DFT results

We ran hybrid DFT (HSE06) on Zr2Al4C5 (R-3m, no. 166) and found that its calculated band gap is 0.0 eV.